First-principles data

RPBE on rescaled r2SCAN geometries run on Cu (Fm-3m), Mo-S pair (Mo on Cu's site and S on Cu's site), 108-site supercell (remark: not checked against measurements; the interaction reaches far, so further shells and periodic images may matter; only an order of magnitude, with no vibrational entropy) finished: log10 of the equilibrium association constant K = [XY]/([X][Y]) in dilute solution at 100 °C (pair and free-solute concentrations per host atom) = 5.6, log10 of the equilibrium association constant K = [XY]/([X][Y]) in dilute solution at 400 °C (pair and free-solute concentrations per host atom) = 3.6